We ran r2SCAN ΔSCF on r2SCAN+rVV10 geometries on an N atom (bonded to 2 C and Zr, and to Ir of the surface; one of 3 alike) of intact adsorbed ZrCp(NMe2)3 on bare Ir(111) (coverage 0.98 per nm²) (remark: not checked against measurements; at best metastable, as a reacted form is lower) and found that its core-level N 1s binding-energy shift (relative to N bonded to 2 C and Zr in gaseous ZrCp(NMe2)3, a mean over 3 such atoms, after adding the adsorbate-free surface's work function) is 1.58 eV, its initial-state part of the N 1s shift (relative to N bonded to 2 C and Zr in gaseous ZrCp(NMe2)3, a mean over 3 such atoms, after adding the adsorbate-free surface's work function) is 3.89 eV and its final-state (screening) part of the N 1s shift (relative to N bonded to 2 C and Zr in gaseous ZrCp(NMe2)3, a mean over 3 such atoms, after adding the adsorbate-free surface's work function) is -2.31 eV.
We ran HSE06 ΔSCF on r2SCAN+rVV10 geometries on an N atom (bonded to 2 C and Hf, and to Hf of the surface; one of 2 alike) of intact adsorbed HfCp(NMe2)3 on fluorinated (001) surface of monoclinic HfO₂ with a bridging F coverage of 7.6 nm⁻² (adsorbate coverage of 0.95 per nm²) (remark: not checked against measurements; one of several forms of this termination; the surface is metastable, as it has a lower form) and found that its core-level shift of N 1s, referenced to N bonded to 2 C and Hf in isolated HfCp(NMe2)3, mean of 3 such atoms is 0.67 eV.
We ran PBEsol ΔSCF on HSE06 geometries on an N atom (bonded to 1 Al at 1.90 Å and 3 Ga at 1.95 to 2.00 Å; 3.1 Å from the defect's centre; 1.6 Å into the Al0.25Ga0.75N from the interface at the N face (000-1) of GaN) at an N vacancy (charge 0; spin moment 1 μB; 1.6 Å into the Al0.25Ga0.75N from the interface at the N face (000-1) of GaN) in a stack of pseudomorphic Al₀.₂₅Ga₀.₇₅N layer on a GaN(0001) substrate (remark: atoms' shifts narrowly missed their lab check; one small model of the interface; the alloy is an ordered stand-in; the mean of any spin-split line) and found that its N 1s chemical shift relative to the same atom in the absence of the defect is -0.01 eV.
We ran r2SCAN ΔSCF on HSE06 geometries on an N atom (bonded to 4 Ga at 1.88 to 2.03 Å; 2.9 Å from the defect's centre; 3.2 Å into the GaN from the interface at the N face (000-1) of GaN) at interstitial H (charge +1; 5.2 Å into the GaN from the interface at the N face (000-1) of GaN) in a stack of Si₃N₄/GaN stack with interfaces on the polar GaN faces (remark: atoms' shifts narrowly missed their lab check; one small model of the interface) and found that its ΔEB(N 1s) with respect to the mean EB inside the GaN without the defect is 0.83 eV.
When an N atom (bonded to 3 Si at 1.72 to 1.77 Å; 3.8 Å from the defect's centre; 1.7 Å into the amorphous Si4O5N2 from the interface) at a Si dangling bond (backed by three Si, a model of the Pb1 centre) with added O (charge +1; 0.5 Å into the Si from the interface) in a stack of Si₄O₅N₂/Si(001) is calculated with r2SCAN ΔSCF on HSE06 geometries (remark: atoms' shifts narrowly missed their lab check; one small model of the interface), the N 1s chemical shift from the average binding energy in the bulk-like region of the amorphous Si₄O₅N₂ in the absence of the defect is -0.05 eV.
When an N atom (in C2H7InNO; bonded to 2 C and In, and to Zn of the surface) of the adsorbed product of the step O-In(NMe2)2* + H2O → O-In(NMe2)(OH)* + HNMe2 (earlier: In(NMe2)3 monomer binds at O-H and loses NMe2 as HNMe2) on hydroxylated wurtzite ZnO(0001), with 5.6 bridging OH per nm² (coverage 0.92 per nm²) is calculated with PBEsol ΔSCF on r2SCAN+rVV10 geometries (remark: not checked against measurements; the slab has an unscreened polarization field; the product may have lower forms), the core-level N 1s binding-energy shift (relative to N bonded to 2 C and In in gaseous In(NMe2)3) is -1.62 eV.
When an N atom (bonded to H and 2 C, and to Si of the surface) of intact adsorbed HNEtMe on clean Si-Co-Si trilayer-terminated CoSi₂(111) (adsorbate coverage of 0.91 per nm²) is calculated with PBEsol ΔSCF on r2SCAN+rVV10 geometries (remark: not checked against measurements), the core-level N 1s binding-energy shift (relative to N bonded to H and 2 C in gaseous HNEtMe, after adding the adsorbate-free surface's work function) is 1.14 eV.
When an N atom (bonded to H, C and Si, and to Zr of the surface; donating an H bond to O) of intact adsorbed SiH2(NHtBu)2 on bare monoclinic ZrO2(-111) (coverage 0.75 per nm²) is calculated with HSE06 ΔSCF on r2SCAN+rVV10 geometries (remark: not checked against measurements), the core-level N 1s binding-energy shift (relative to N bonded to H, C and Si in gaseous SiH2(NHtBu)2) is -0.32 eV.